DFT results

PBEsol gives Sn2Te3S (space group R-3m) a formation energy of -0.2 eV atom⁻¹.
PET-MAD-S 1.6 (machine-learned potential) gives ordered Zr0.5Ti0.5Ge0.5Si1.5 (space group #5) a formation energy of -0.5 eV atom⁻¹.
r2SCAN predicts that tetragonal BaTiO3 (space group P4mm) (remark: doubtful) has a hole conductivity effective mass (directional harmonic mean) of 1.277 m_e.
PBE0@PBE gives ZnSiN2 (space group #156) ((0001) plane strained biaxially by +2.25%) a computed lowest direct bandgap of 2.550 eV.
PBE+U predicts that Fe11CuO16 (space group #5) has a total magnetic moment per atom of 0.1 μB per atom.
HSE06@PBE gives K2PbSnI6 (space group P4/mmm) a computed lowest direct bandgap of 1.278 eV.
PET-OMat-S (machine-learned potential) gives B2 RuZr (space group Pm-3m) a shear modulus (VRH average) of 80.86 GPa, an E_VRH of 211.0 GPa, an elastic constant C11 of 343.4 GPa, an elastic constant C12 of 98.77 GPa, an elastic constant C44 of 60.92 GPa and a νH of 0.305.
r2SCAN+D4 predicts that AgMg2GaSe4 (space group Pmn21) has a mean atomic volume of 25 Å³/atom.
MACE-MPA-0 (machine-learned potential) predicts that zinc-blende GeC (space group F-43m) has a total-energy difference E − E_Cm of -308.9 meV per atom.
GLLB-SC predicts that SrGeS3 (space group #160) has a hole conductivity effective mass (directional harmonic mean) of 0.999 m_e.
MACE-MPA-0+D3(BJ) (machine-learned potential) gives Sc5GaN6 (space group #123) ((001) plane strained biaxially by -1%) a total energy per atom referenced to zero strain of 2.983 meV per atom and an average in-plane stress (tensile positive) of -4.465 GPa.
PBEsol gives Co2AgCu (space group #8) a formation energy of 0.3 eV atom⁻¹.
LDA predicts that BiSbSe2Te (space group #160) (+1.5% (0001) biaxial strain, out-of-plane dimension fixed) has a total energy per atom referenced to zero strain of 4.585 meV per atom and an average in-plane stress (tensile positive) of 1.685 GPa.
PBEsol gives Cd3PAs (space group #25) a formation energy of 0.0 eV atom⁻¹.
rev-vdW-DF2 gives SnPb4SSe4 (space group #107) (uniaxial [100] strain of +1%, laterally clamped) an avg. NN distance rNN of 3.020 angstrom, a shortest bond length from Pb to its first coordination sphere of 2.965 angstrom and a longest center-to-vertex distance in the Pb coordination polyhedron of 3.159 angstrom.
PET-OMAD-S (machine-learned potential) gives Hf2CSi (space group #166) ([11-20]–[0001] shear strain: +1.12%) a total energy per atom referenced to zero strain of 0.481 meV per atom and a τ_shear of 0.913 GPa.